the study of a defect (r2SCAN, against HSE06's band edges) predicts that interstitial H in B2AsP (space group P-4m2) has a defect formation energy at mid-gap under the most favorable growth conditions of 2.99 eV.
the study of a defect (r2SCAN, against HSE06's band edges) predicts that interstitial H in chalcopyrite BeSiAs2 (space group I-42d) has a defect formation energy at mid-gap under the most favorable growth conditions of 2.17 eV.
the study of a defect (r2SCAN, against HSE06's band edges, with one trapped carrier's self-interaction removed) gives a Cs dopant on a Ba site in tetragonal barium dioxide (space group I4/mmm) a defect formation energy at mid-gap under the most favorable growth conditions of -0.04 eV.
the study of a defect (r2SCAN, against HSE06's band edges) predicts that interstitial Ru in ZnAl(PO₄)F₂ (space group Pna2₁) has a defect formation energy at mid-gap under the most favorable growth conditions of 6.37 eV and a ruthenium interstitial defect formation energy relative to the pure element, with the Fermi level at midgap of 6.37 eV.
the study of a defect (r2SCAN, against HSE06's band edges, with one trapped carrier's self-interaction removed) predicts that an Ag dopant on a Zn site in wurtzite zinc(II) sulfide has a defect formation energy at mid-gap under the most favorable growth conditions of 0.17 eV.
the study of a defect (r2SCAN, against HSE06's band edges) predicts that interstitial H in Cu₃ScS₃ (space group R-3) has a defect formation energy at mid-gap under the most favorable growth conditions of 2.08 eV.
the study of a defect (r2SCAN, against HSE06's band edges, with one trapped carrier's self-interaction removed) gives a Na dopant on a Ba site in Ba₃PtZrSe₄S₂ (space group Cc) a defect formation energy at mid-gap under the most favorable growth conditions of 0.24 eV.
the study of a defect (r2SCAN+rVV10, against HSE06's band edges) gives interstitial H in BaYAuTe₃ (space group Cmcm) a defect formation energy at mid-gap under the most favorable growth conditions of 1.91 eV.
the study of a defect (r2SCAN+rVV10, against HSE06's band edges) gives a P dopant on a S site in (CH₄)(S₈) (space group P4/n) a defect formation energy at mid-gap under the most favorable growth conditions of 1.70 eV.
the study of a defect (r2SCAN+rVV10, against HSE06's band edges, with one trapped carrier's self-interaction removed) predicts that P on S's site in CdZn2BeS4 (space group I-42m) has a defect formation energy at mid-gap under the most favorable growth conditions of 0.85 eV.
the study of a defect (r2SCAN, against HSE06's band edges) predicts that an As dopant on a Se site in La₁₀O₁₀TeSe₄ (space group P-3m1) has a defect formation energy at mid-gap under the most favorable growth conditions of -0.18 eV.
the study of a defect (r2SCAN, against HSE06's band edges) predicts that interstitial H in B₆AsP₅ (space group P3m1) has a defect formation energy at mid-gap under the most favorable growth conditions of 3.15 eV.
the study of a defect (r2SCAN, against HSE06's band edges) gives a F dopant on an O site in CaTaO₂N (calcium tantalum oxynitride) (space group P2₁2₁2₁) a defect formation energy at mid-gap under the most favorable growth conditions of 0.05 eV.
the study of a defect (r2SCAN, against HSE06's band edges) predicts that an Al dopant on a Si site in NaInSi₂P₄ (space group I-4) has a defect formation energy at mid-gap under the most favorable growth conditions of 0.25 eV.
the study of a defect (r2SCAN+rVV10, against HSE06's band edges) predicts that interstitial H in Au₃VTe₄ (space group P-43m) has a defect formation energy at mid-gap under the most favorable growth conditions of 1.09 eV.
the study of a defect (r2SCAN+rVV10, against HSE06's band edges) predicts that a Ge dopant on an In site in MgInSnAs₃ (space group Imm2) has a defect formation energy at mid-gap under the most favorable growth conditions of -0.07 eV.